CaNiSn2Ge (I4mm) | MACE-MPA-0 (machine-learned potential) | softest optical mode frequency at q = 0 (negative if unstable) 74.71 cm⁻¹